SevenNet-l3i5 (machine-learned potential) run on NbZrInC in P-3m1 finished: bulk modulus = 123 GPa